| Formula | Space group | Case | Functional | Remark | Result |
|---|---|---|---|---|---|
| amorphous HfO2 surface with an OH density of 6.7 nm⁻² | - | reaction [C5H9O2]* + Hf(NMe2)4 → NMe2* + [C5H9O2]Hf(NMe2)3* (Hf(NMe2)4 = tetrakis(dimethylamido)hafnium) at a full inhibitor layer of pivalic acid (bound by tBuCOOH + OH* → C5H9O2* + H2O; 3.3 per nm²), lateral cell area 1.19 nm², under 10 Pa of gas | transition-state theory on optB88-vdW//r²SCAN+rVV10 | not checked against measurements; a chelated product may be lower; a higher saddle may lie on the way; a product has no bond to the surface, and might desorb; an unconfirmed saddle; one patch of a glass that a learned potential made; the product can fall back, so it assumes a further step that takes 1 s; with estimated vibrations | log10 of the net turnover frequency in s⁻¹ at 150 °C, neglecting competing reactions -23.6; log10 of the net turnover frequency in s⁻¹ at 250 °C, neglecting competing reactions -23.0; log10 of the net turnover frequency in s⁻¹ at 350 °C, neglecting competing reactions -22.6 |
| low-density a-InGaZnO4 model with ρ = 4.75 g·cm⁻³ | - | In atom (bonded to 4 O at 2.01 to 2.10 Å), non-defective cell, melt-quench realization 8 | r²SCAN with semicore states | such values missed their lab check, which had only other elements; a learned potential made the glass | C_Q(¹¹⁵In) -129 MHz |
| diamond cubic Si | Fd-3m | Cu on Si's site, charge +1, spin 1, about C3v symmetry, nucleus: Si with 4 Si at 2.35 to 2.39 Å, 3.87 Å from the atom with the most spin, mean of 3 alike | HSE06 hybrid DFT | the ground state is unsure; the isotropic part lacks core polarization | smallest-magnitude principal value of the ²⁹Si hyperfine tensor -1.68 MHz; intermediate-magnitude principal value of the ²⁹Si hyperfine tensor -2.10 MHz; largest-magnitude principal value of the ²⁹Si hyperfine tensor -5.86 MHz |
| wurtzite AlN with Ca on 8.33% of the cation sites and Zr on 8.33% of the cation sites | - | (0001) film at -3% biaxial strain, one quasi-random Al40Ca4Zr4N48 cell | r²SCAN+rVV10 | not checked against measurements | ε_11^S (static, ⊥ c) 8.76; clamped static relative permittivity along the c axis 10.59 |
| HfSi2 | Cmcm | 0.2 atomic percent excess hafnium | r²SCAN + dilute-defect thermodynamics | this method missed its lab check on diffusion in compounds; a lower path may exist | total effective barrier to diffusion via V_Hf in the a direction at 300 °C, formation and migration included 7.61 eV; apparent a-axis diffusion activation energy at 300 °C, Si antisite–vacancy complex mechanism, formation plus migration 8.80 eV; Q_2V,eff (∥ a, 300 °C), E_f,2V + E_m,2V 4.67 eV; Q_eff (E_f + E_m) for diffusion via Hf interstitials, ∥ a, 300 °C 6.37 eV |
| a-WO3 surface (4.1 OH nm⁻²) representing the native oxide of tungsten | - | H2 adsorbed on a full inhibitor layer of (dimethylamino)trimethylsilane (bound by SiMe3(NMe2) + H* → SiC3H9* + C2H7N; 2.7 per nm²), surface cell area 1.46 nm² | r²SCAN+rVV10 | one patch of a glass that a learned potential made | dipole moment change per cell upon adsorption (positive end outward = positive) 0.01 e Å; zero-point energy correction to the adsorption energy 0.06 eV; ΔS_ads (harmonic, 250 °C, 1 bar) -74 J/(mol K) |
| dissociative electron capture by gaseous VOCl2 to give VOCl⁻ and atomic chlorine | - | - | B2GP-PLYP-D3(BJ)//ωB97X-D3(BJ) | not checked against measurements | thermochemical onset at 0 K 2.62 eV |
| amorphous mixed oxide of indium, gallium and zinc in the atomic proportions 1:3:2 | - | O atom (bonded to 1 In and 2 Ga; 2.91 Å from the defect) at an O vacancy holding two H (charge +2; as one H on metal and a hydroxyl; the missing O was bonded to 2 Ga and 1 Zn; nearest metals Ga at 1.9 Å, Ga at 2.0 Å, Zn at 2.9 Å, Ga at 3.3 Å and Ga at 3.3 Å) | LAK on r²SCAN geometries | such values missed their lab check; a learned potential made the glass | ¹⁷O C_Q 5.39 MHz |
| 1T-TiSe2 | P-3m1 | r2SCAN structure | LAK | without dispersion, so weakly bound layers or chains may lie too far apart; it has a gap, or nearly one, in some functional, so may be no metal; the lattice has imaginary phonons at 295 K in one or more functionals | areal ballistic conductance for transport normal to the (0001) plane 0.0196 ×10¹⁵ S/m²; areal ballistic conductance for transport normal to the (10-10) plane 0.0670 ×10¹⁵ S/m²; areal ballistic conductance for transport normal to the (11-20) plane 0.0671 ×10¹⁵ S/m²; areal ballistic conductance for transport normal to the (10-11) plane 0.0617 ×10¹⁵ S/m² |
| P21/c-phase ZrO2 with 12.5% of the cation sites taken by Ta and 6.25% of the anion sites taken by N | - | no applied stress, one SQS realization with cell contents Zr28Ta4O60N4 | HSE06 on r²SCAN+rVV10 geometries | not checked against measurements | energy relative to the polar o-phase (Pca2_1) -76.0 meV per formula unit |
| reactant complex for gas-phase abstraction from SnCl4 by SiH3 to give SnCl3 and SiH3Cl | - | spin doublet | ωB97X-D3(BJ) | - | entropy change from the isolated reactants at 298 K and 1 bar -134.2 J/(mol K); r_Sn–Si (extra reactant–reactant bond) 2.85 Å; Sn–Si Mayer BO (additional inter-reactant bond) 0.43; net charge of the first reactant fragment from Hirshfeld population analysis -0.13 e; sum of atomic spin populations over the first reactant 0.46 |
| amorphous InGaO_x (In/Ga = 3/1) | - | O atom (bonded to 3 In and 1 Ga at 1.98 to 2.18 Å), non-defective cell, melt-quench realization 2 | r2SCAN meta-GGA | such values missed their lab check; a learned potential made the glass | ¹⁷O C_Q 1.40 MHz; η (EFG) 0.47 |